Cu2Pt (Fm-3m); MACE-MPA-0 (machine-learned potential); E_f 0.28 eV per atom
Zr3Se2SH3Cl3 (Cm); HSE06+D3(BJ); E_f -1.51 eV per atom